When tetragonal (P42/nmc) Hf0.5Zr0.5O2 with Mg on 6.25% of the cation sites and W on 6.25% of the cation sites (stress-free, one quasi-random Hf14Zr14Mg2W2O64 cell) is calculated with r²SCAN (remark: not checked against measurements; the tetragonal cell is distorted, and is tetragonal only on average), the ε∞ (mean) is 4.84.
We ran DFT-LDA on Sc/W co-substituted Pca2₁ HfO2 (Sc on 12.5% of cation sites, W on 6.25% of cation sites) (σ = 0, single SQS configuration, Hf26Sc4W2O64) (remark: not checked against measurements) and found that its ε∞ (mean) is 5.36.
When O-deficient, Mg-doped monoclinic Hf0.75Zr0.25O2 (P21/c), 6.25% of cation sites holding Mg and 3.12% of O sites empty for charge neutrality (σ = 0, single SQS configuration, Hf23Zr7Mg2O62) is calculated with HSE (remark: not checked against measurements), the ε∞ (mean) is 4.20.
We ran DFT-LDA on tetragonal (P42/nmc) HfO2 with Ga on 9.38% of the cation sites and V on 9.38% of the cation sites (stress-free, one quasi-random Hf26Ga3V3O64 cell) (remark: not checked against measurements; the tetragonal cell is distorted, and is tetragonal only on average) and found that its ε∞ (mean) is 5.39.
We ran GGA-PBEsol on sodium-doped tetragonal HfO2 (space group P42/nmc) with Na on 6.25% of its cation sites and compensating vacancies on 4.69% of its O sites (σ = 0, single SQS configuration, Hf30Na2O61) (remark: not checked against measurements; the tetragonal cell is distorted, and is tetragonal only on average) and found that its ε∞ (mean) is 4.94.
We ran r²SCAN+rVV10 on Sr/Ta co-substituted HfO2 (monoclinic, P21/c) with cation fractions of 3.12% and 6.25%, respectively (σ = 0, single SQS configuration, Hf29Ta2SrO64) (remark: not checked against measurements) and found that its ε∞ (mean) is 4.63.